Computed values

initially unpassivated, dimerized germanium (100) in the buckled p(2×2) structure, after adsorbing 7.8 fluorine atoms per nm², 1.28 nm^2 surface supercell
functional: r²SCAN+rVV10
remark: a rebuilt layer, which a real surface needn't reach; from a provisional projection
mean ICOHP of the intact Ge–Ge back bonds before modification, for surface Ge bonded to 1 F of the added atoms: -4.95 eV
mean ICOHP of the intact Ge–Ge back bonds after modification, for surface Ge bonded to 1 added F: -5.01 eV